First-principles data

Crystal  Symmetry  System  Theory  Remark  Result
InAl3N2As2  No. 156  ordered P3m1 structure with 28% unlike-atom pairs  revPBE+D3(BJ)  -  computed energy band gap 0.0 eV
Al2YIn3N6  No. 8  -  PBE  -  average of the 4 shortest interatomic distances from the Y site 2.211 Å
LiAg7O4  C2/m  -  PBE+D4  doubtful: it includes the strain energy of another functional's geometry  ΔEf -0.3 eV per atom
Mn2SiTeO7  No. 8  (001) biaxial strain, ε = -0.8%  PBEsol  -  longest Si bond length in the first coordination shell 1.865 Å; lattice strain perpendicular to the (001) planes 0.406 %